Pt (platinum) (Fm3̄m, no. 225), helium at an interstitial site, under 1 bar of He, if no compound forms / r²SCAN+rVV10 on rescaled r²SCAN geometries (remark: not checked against measurements; run without spin, though r2SCAN would give the crystal moments) / log₁₀ solubility of He (He/host atomic ratio) at 100 °C -74.8 / log₁₀ solubility of He (He/host atomic ratio) at 400 °C -43.9 / log₁₀ solubility of He (He/host atomic ratio) at 800 °C -29.6